Simulation summary

Calculations on the (110) face of AgMg2GaS4 (I-42m, tetragonal) with r2SCAN+rVV10 yield a γ_surf of 0.71 J/m2.
Calculations on the (11-26) face of ordered Mg0.75Cd0.25Fe2 (R3m, rhombohedral) with r²SCAN yield a γ_surf of 1.58 J/m2.
With r2SCAN+rVV10, we obtain for the (061) surface of RaCaF4 (Cmc21) a γ_surf of 0.68 J/m2.
Calculations on the (101) face of CaLaMgTaO6 (Pc, monoclinic) with r²SCAN yield a γ_surf of 1.47 J/m2.
Calculations on the (430) surface of AsHS2 (Pna21) with PBEsol yield a γ_surf of 0.11 J/m2.
With r2SCAN+rVV10, we obtain for the (0001) surface of Sn2Se3 (P-3m1) a γ_surf of 0.17 J/m2.
Calculations on the (102) face of YNiC (P42/mmc, tetragonal) (without spin polarization) with r²SCAN yield a γ_surf of 1.89 J/m2.
Calculations on the (0001) face of Hf2NbC (R-3m, rhombohedral) with r²SCAN yield a γ_surf of 2.01 J/m2.
Calculations on the (102) face of ordered Mg0.25Cd0.25Zn0.5O (I-42m, tetragonal) with r²SCAN yield a γ_surf of 1.14 J/m2.
With r²SCAN, we obtain for the (111) face of Ho2Pt2Cd3 (Cmmm, orthorhombic) a γ_surf of 0.88 J/m2.
With r²SCAN, we obtain for the (103) face of Ca3YZn4 (P4/mmm, tetragonal) (remark: perhaps lowered by a distortion) a γ_surf of 0.91 J/m2.
With r²SCAN, we obtain for the (11-20) surface of Cu2InAlO4 (P-3m1) a γ_surf of 0.78 J/m2.
With r²SCAN, we obtain for the (001) surface of Ba2TmCu3O7 (Pmmm) a γ_surf of 0.74 J/m2.
With r²SCAN, we obtain for the (210) surface of SiS2 (Fd-3m) a γ_surf of 0.36 J/m2.
With r²SCAN, we obtain for the (0001) face of RhCu4 (R-3m, rhombohedral) a γ_surf of 1.63 J/m2.
With r²SCAN, we obtain for the (010) face of LiCuCO3 (Ibca, orthorhombic) (remark: may be polar) a γ_surf of 0.70 J/m2.
Calculations on the (01-18) face of Ti5Si2N3 (R-3m, rhombohedral) with r²SCAN yield a γ_surf of 2.01 J/m2.
Calculations on the (011) face of Na2SrCl4 (Cmcm, orthorhombic) with r²SCAN yield a γ_surf of 0.21 J/m2.
Calculations on the (10-17) face of BiAs3Te6 (R3m, rhombohedral) with r2SCAN+rVV10 yield a γ_surf of 0.36 J/m2.
With r²SCAN, we obtain for the (001) face of ordered SrZr0.75Ti0.25O3 (P4/mmm, tetragonal) a γ_surf of 1.08 J/m2.
With r²SCAN, we obtain for the (-112) surface of CaEuTbNbO6 (P-1) a γ_surf of 1.19 J/m2.
Calculations on the (21-30) face of TbMgPd (P-62m, hexagonal) with r²SCAN yield a γ_surf of 1.16 J/m2.
With r²SCAN, we obtain for the (201) surface of ScZr2Ga2 (P4/mbm) a γ_surf of 1.70 J/m2.
With r²SCAN, we obtain for the (101) face of chalcopyrite zinc tin arsenide a γ_surf of 0.66 J/m2.